With r²SCAN, we obtain for an O atom (bonded to 1 In, 2 Ga and 1 Zn; 3.79 Å from the defect) at interstitial H (charge -1; as a hydroxyl; nearest metals In at 2.6 Å, In at 2.6 Å, Ga at 2.7 Å, Zn at 2.8 Å and In at 3.1 Å) in amorphous In-Ga-Zn oxide (In:Ga:Zn = 3:1:2) (remark: such values missed their lab check; a learned potential made the glass; it may ionize in a larger cell; metals trap two of the electrons, and in HSE06 such forms are almost never as stable as charge +1) a ¹⁷O C_Q of -3.74 MHz and an electric field gradient asymmetry parameter of 0.30.